Calculations on the aqueous cleavage of the Si-C bond of Si(OH)3-CH2NH2 (a cluster model of a low-k film, as made or after a plasma) by HF (microsolvated by 3 extra waters, 1 mol/L etchant, associative route) with r²SCAN-D4/SMD//B3LYP-D4 (remark: this method missed its lab check) yield a Gibbs free energy of association of the separated reactants into the reactant complex at 25 °C of -43.8 kJ/mol, a G(TS1) − G(separated reactants) for Si–F formation at 25 °C of -13.0 kJ/mol, a ΔG(INT) vs. separated reactants (adduct, 25 °C) of -30.9 kJ/mol, a Gibbs free energy change ΔG on going from the separated reactants to the second TS (Si–C scission and hydrogen transfer) at 25 °C of 70.5 kJ/mol and a free energy of the product complex with respect to the isolated reactants at 25 °C of -140.7 kJ/mol.
With transition-state theory on optB88-vdW//r²SCAN+rVV10 (no better than guessing on published processes), we obtain for the initial uptake of SnCl4 with no inhibitor on clean Si(100)-p(2×2) with buckled dimers vs. amorphous SiO2 with 4.1 OH/nm² (precursor gas at 10 Pa) (remark: r2SCAN+rVV10 missed its lab check on sticking probabilities; first steps on ideal surfaces, not a film's selectivity; one patch of a glass that a learned potential made; the slab has a lower form; this approach missed its lab check on selectivity; uptake on SiO2 may be too low; uptake on bare Si may be too high) a rate of uptake on bare silicon normalised to that on SiO2 (log10 of the ratio, 250 °C) of 4.2, a rate of uptake on bare silicon normalised to that on SiO2 (log10 of the ratio, 400 °C) of 4.3 and a rate of uptake on bare silicon normalised to that on SiO2 (log10 of the ratio, 550 °C) of 4.2.
Calculations on cleavage of hydrogen from surface-bound CH3OH, with CH2OH and H both staying adsorbed, on Mo3Si(110) terminated by silicon with RPBE//rev-vdW-DF2 (remark: the barrier may be too low, as DFT didn't follow the whole path) yield a forward barrier E_a,fwd, referenced to the adsorbed reactant of 1.33 eV and a transition-state energy referenced to the vapor-phase reactant of 1.18 eV.
Calculations on Al vacancy in PtAl in P213 with r2SCAN (remark: not checked against measurements) yield a migration volume ΔV_m of 4.4 Å3, a harmonic transition state theory (hTST) attempt frequency of 3.3 THz and an imaginary mode frequency at the transition state (absolute value) of 3.1 THz.
Calculations on methylsilane adsorbed on non-crystalline SiO2 with 4.1 surface OH groups per square nanometer (slab cell with a surface area of 1.45 nm²) with transition-state theory on rev-vdW-DF2//r²SCAN+rVV10 (remark: not checked against measurements; one patch of a glass that a learned potential made; the slab has a lower form) yield an Arrhenius activation energy of molecular desorption at 250 °C of 0.37 eV, a decadic logarithm of the molecular desorption rate constant in s⁻¹ at 150 °C of 10.6, a decadic logarithm of the molecular desorption rate constant in s⁻¹ at 250 °C of 11.4, a decadic logarithm of the molecular desorption rate constant in s⁻¹ at 350 °C of 12.0 and a decadic logarithm of the molecular desorption rate constant in s⁻¹ at 450 °C of 12.4.
With HSE06 on r²SCAN geometries, we obtain for an O atom (bonded to 2 Ga and 1 Zn at 1.85 to 2.01 Å) in amorphous mixed oxide of indium, gallium and zinc in the atomic proportions 10:1:1 (melt-quench model no. 2, without defects) (remark: such values missed their lab check; a learned potential made the glass) an oxygen-17 quadrupolar coupling C_Q of 4.42 MHz.
Calculations on Hf0.5Zr0.5O2:Y (Pca2₁, 6.25% cation-site substitution, 1.56% of O sites vacant for charge balance) (biaxially strained (+2%) (111) film, single Hf15Zr15Y2O63 SQS, coherent polarization reversal by exchange of the polar and nonpolar spacer layers) with LDA (remark: the same calculation in r2SCAN+rVV10 missed its lab check; real films switch at far lower fields) yield an E_c (intrinsic, max. path slope, forward) of 7.4 MV/cm and an E_c,int from the path's maximum slope, backward direction of 4.7 MV/cm.
With transition-state theory on ωB97M-V//PBE0-D3(BJ), we obtain for the gas-phase reaction SiMe(OMe)3 → SiHMe(OMe)2 + HCHO (remark: not checked against measurements) a log10 k∞ (s⁻¹) at 200 °C of -21.4, a log10 k∞ (s⁻¹) at 300 °C of -15.4 and a log10 k∞ (s⁻¹) at 400 °C of -11.2.
With rev-vdW-DF2, we obtain for COH* → OH* + C* on Ir(111) (remark: this method missed its lab check) a forward barrier E_a,fwd, referenced to the adsorbed reactant of 1.71 eV.
Calculations on Nb at the Σ11 (332)[1-10] symmetric tilt grain boundary in bcc Mo (substituting for Mo 2.5 Å from the boundary plane, one solute atom per 0.93 nm²) with r2SCAN (remark: this method missed its lab check) yield an E_seg relative to a substitutional site in bulk Mo (negative if bound) of 0.12 eV.
With rev-vdW-DF2, we obtain for CH3CH(CH3)NCHCH(a) → CH3CH(CH3)N(a) + C2H2(a), NiSi(111), Ni/Si termination (remark: not checked against measurements) a Δ_rE for separately adsorbed species of -0.10 eV.
Calculations on Si (Fd-3m) doped with 1.56 at.% substitutional Ga (7.7×10²⁰ cm⁻³) (periodic neutral impurities, r2SCAN lattice of the undoped host, spin-orbit coupling neglected) with TASK on r²SCAN geometries (remark: not checked against measurements) yield a calculated band gap of the pristine host of 1.024 eV.
With r²SCAN+rVV10, we obtain for a free-standing ZrO2 slab (parent phase: antipolar orthorhombic Pbca, orientation: (010), cation layers: 2) (indexed with a = 10.1 Å, b = 5.3 Å, c = 5.1 Å, no adsorbates) (remark: not checked against measurements; the film left that phase as it relaxed, and what it became depends on the search) a mean cation Bader charge Q_B in cation layer 1 from the surface, averaged over the upper and lower faces of 2.58 e.
Calculations on the Si–Si cleavage step in silicon wet etching by aqueous HF2⁻ with NH4⁺ (cluster model SiH2(SiH3)-SiH3) (direct mechanism without adduct formation, not the lowest-energy route found, 3 extra explicit waters, 1 mol L⁻¹ pre-associated etchant) with ωB97M-V/C-PCM//B3LYP-D4 (remark: this method missed its lab check) yield a Gibbs energy of activation at 25 °C taken as the largest increase from the reactants or any preceding minimum of 111.3 kJ/mol.
With rev-vdW-DF2 on r²SCAN+rVV10 geometries, we obtain for the reaction Si-N + HCl → Si-Cl + H-N of one molecule with one Si-N bond in hydrogenated amorphous silicon carbonitride (SiCN:H) with 39% H (modelled as Si36N22C28H54) (at one 1.77 Å bond picked for a low transition state, with the attacked Si bonded to 1 H, 1 N and 2 C, and the leaving N to 1 H and 2 Si at angles of 114° and 121° to the bond) (remark: barely checked against measurements; the glass is a bond-switching model; probably about 0.2 eV too low, to judge by coupled cluster on molecules; the highest of 2 saddles; a higher saddle may lie on the way) a saddle-point energy (isolated molecule + pristine glass taken as zero) of -0.15 eV and a barrier height from the molecule's lowest-energy configuration adjacent to the bond of 0.23 eV.
With ωB97M-V//ωB97X-D3(BJ), we obtain for the gas-phase dissociation HfF2(OH)2⁺ → HfF(OH)2 + F⁺ (remark: not checked against measurements) a fragmentation energy at 0 K of 12.95 eV.
With PBEsol, we obtain for Ge-alloyed anatase TiO2 with 4 Ge on the Ti sublattice per 8 formula units (single SQS, relaxed to zero stress) (remark: the same calculation in r2SCAN+rVV10 missed its lab check; these methods wrongly put other TiO2 phases below rutile) an E_rel (rutile reference) of 49.0 meV per formula unit.
With r2SCAN, we obtain for an O atom (bonded to 1 In and 2 Ga at 1.86 to 2.21 Å) in InGaZnO4 in the amorphous phase (melt-quench model no. 8, without defects) (remark: such values missed their lab check; a learned potential made the glass) an oxygen-17 quadrupolar coupling C_Q of -3.53 MHz and an asymmetry parameter η of the electric field gradient tensor of 0.80.
With PBEsol, we obtain for Hf0.5Zr0.5O2:Gd (Pca2₁, 6.25% cation-site substitution, 1.56% of O sites vacant for charge balance) ((111) layer biaxially strained by 0%, one Hf15Zr15Gd2O63 quasirandom cell, no configurational averaging) (remark: not checked against measurements) a unit-cell dimension a of 5.253 Å, a unit-cell parameter b of 5.056 Å and a cell length c of 5.094 Å.
With r2SCAN, we obtain for a Ga atom (bonded to 5 O; 2.77 Å from the defect) at interstitial H (charge +1; as a hydroxyl; nearest metals Zn at 2.5 Å, Zn at 2.5 Å, In at 2.5 Å, Ga at 2.8 Å and Ga at 2.8 Å) in amorphous In-Ga-Zn oxide (In:Ga:Zn = 4:2:3) (remark: not checked against measurements; a learned potential made the glass; without the cell's charged background, about 0.2 eV higher per unit of positive charge; with the core hole its sign may differ) an initial-state chemical shift of the Ga 1s binding energy from its mean in the defect-free film of -0.03 eV and an initial-state Ga 1s core-level shift (CLS) from the same atom's binding energy in the pristine structure of 0.09 eV.
With LDA, we obtain for nonpolar layered hexagonal Al0.67Sc0.33N with its layers held flat and calcium substituting for 8.33% of the cations and oxygen for 8.33% of the anions (fully relaxed, single Al28Sc16Ca4N44O4 SQS) (remark: not checked against measurements) a unit-cell dimension a of 3.449 Å and a cell length c of 4.310 Å.
With r2SCAN, we obtain for interstitial H near the interface of amorphous Al2O3 on amorphous InGa3Zn2O8 (0.6 Å into the amorphous InGa3Zn2O8 from interface 1, bonded to 1 O at charge +1, bonded to 1 Zn at charge -1) (remark: one site in one model; a metastable level in HSE06; the glass itself may hold the carrier; the same calculation in HSE06 missed its lab check) a (0/-1) charge transition level above the VBM of amorphous InGa3Zn2O8 of 0.84 eV.
With r2SCAN, we obtain for Ti-doped t-Hf0.5Zr0.5O2 (P42/nmc, 6.25% Ti on cation sites) (0% biaxial strain relative to the polar phase's (001) plane, lowest-energy orientation for this phase, one Hf15Zr15Ti2O64 SQS cell) (remark: the same calculation in r2SCAN+rVV10 missed its lab check) a relative energy with respect to the ferroelectric Pca2_1 film of 38.5 meV per formula unit.
Calculations on interstitial molecular N2 in amorphous Ga2O3 (0 charge state, N2 molecule, neither N coordinated to a metal cation) with r2SCAN (remark: a learned potential made the glass) yield a N–N bond distance of 1.092 Å, an ω_max of the defect (harmonic, host fixed) of 2410 1/cm and a mean q_Bader of that N of -0.04 e.